Relaxed structures from a DFT study of cleavage through a sheet of interstitial H in the (100) plane of Ir (Fm-3m); 27.08 H per nm² or 2 per primitive cell of the plane, neutral cell, cut between atomic planes 1.92 Å apart

They can include metastable forms, forms that only their symmetry keeps from distorting, and reference structures, such as a clean host or a free molecule. Many lattices were held, and may come from another functional. Learned potentials proposed many of the starting structures, and made any amorphous part.

A slab (2 H and 8 Ir atoms), relaxed in r2SCAN with the first 2 atoms held:
10
Lattice="2.7177 0 0 0 2.7177 0 0 0 26" pbc="T T F"
Ir 0.001 2.717 12.015
Ir 1.36 1.358 13.937
Ir 1.36 1.358 6.339
Ir 0.001 2.717 8.154
Ir 1.36 1.358 10.09
Ir 0.001 2.717 15.861
Ir 1.36 1.358 17.76
Ir 0.001 2.717 19.713
H 0.001 1.358 20.806
H 1.36 2.717 20.806

A slab (2 H and 8 Ir atoms), relaxed in r2SCAN with the first 2 atoms held:
10
Lattice="2.7177 0 0 0 2.7177 0 0 0 26" pbc="T T F"
Ir 0.001 0.004 12.015
Ir 1.36 1.363 13.937
Ir 1.36 1.363 6.338
Ir 0.001 0.004 8.156
Ir 1.36 1.363 10.09
Ir 0.001 0.004 15.858
Ir 1.36 1.363 17.77
Ir 0.001 0.004 19.709
H 1.36 0.004 20.777
H 0.001 0.004 21.303

A slab (2 H and 8 Ir atoms), relaxed in r2SCAN with the first 2 atoms held:
10
Lattice="2.7177 0 0 0 2.7177 0 0 0 26" pbc="T T F"
Ir 2.717 0.001 12.015
Ir 1.358 1.36 13.937
H 1.366 0.001 5.145
Ir 1.361 1.36 6.303
Ir 0.001 0.001 8.16
Ir 1.359 1.36 10.092
Ir 2.717 0.001 15.861
Ir 1.356 1.36 17.793
Ir 2.716 0.001 19.648
H 1.355 0.001 20.804

A periodic cell of the crystal with a sheet of the guest (2 H and 8 Ir atoms), relaxed in r2SCAN with its height free:
10
Lattice="2.7177 0 0 0 2.7177 0 0 0 17.7779" pbc="T T T"
H 1.195 2.705 0.933
Ir 1.176 1.352 2.09
Ir 2.534 2.712 3.948
Ir 1.173 1.354 5.879
Ir 2.532 2.715 7.803
Ir 1.174 1.358 9.721
Ir 2.531 0.001 11.645
Ir 1.173 1.362 13.576
Ir 2.531 0.004 15.435
H 2.525 1.363 16.594
